Calculations on Zn₄O₃S [No. 121] (at 12 GPa) with PBEsol (remark: doubtful) yield a static relative permittivity of 10.

Calculations on Co₂MnMg [No. 123] (-2.25% isotropic strain within the (001) plane) with HSE06 (remark: doubtful: it relaxed to a cell whose proportions differ from the given one's by over 8%) yield a magnetic moment of 1.9 μB/atom.

With HSEsol, we obtain for AuAgRh₂Hf₈ [No. 139] a volume per atom of 19 Å^3/atom.

With SCAN, we obtain for half-Heusler GaPtTa a conduction-band effective mass of 0.22 m_0.

With HISS, we obtain for SnTl₂ZnSb₄ [No. 121] a N(E) within ~0.2 eV of EF of 0.006 states/eV per atom.

Calculations on Cu₂AgIr [No. 123] (at 10 GPa) with r2SCAN (remark: without LO-TO splitting) yield a top zone-centre optical mode of 251 cm-1.

Calculations on CdRb₂F₂Cl₂ [No. 139] (at 3 GPa) with PET-MAD-S 1.6+D3(BJ) (machine-learned potential) yield a volume per atom of 22 Å^3/atom.

With r2SCAN, we obtain for Hg₃ZnSSe₂Te [No. 25] a formation energy from the elements of -0.4 eV atom⁻¹.